Intact adsorbed H2S on F-terminated m-HfO2(-111) (18.3 F nm⁻²) (adsorbed at a surface density of 0.76 × 10¹⁴ per cm²) was studied in r2SCAN on r2SCAN+rVV10 geometries (remark: the surface is metastable, as it has a lower form; a bond of the surface opens), where its adsorbate-induced vacuum level shift relative to the adsorbate-free surface equals -0.30 eV.
The band of the Si-O stretch of OH bonded to Si (mixed with the motion of the slab's own bonds; the lower in wavenumber of 2 such; one mode per cell) at the reacting site after the step O-H* + HfCl4 → O-HfCl3* + HCl on OH-terminated α-cristobalite SiO2(101) with 4.9 single Si-OH groups per nm² (in-plane cell area of 1.6 nm²) was studied in r2SCAN+rVV10 (remark: the product may have lower forms), where its portion of the band attributable to the stated motion equals 73 %.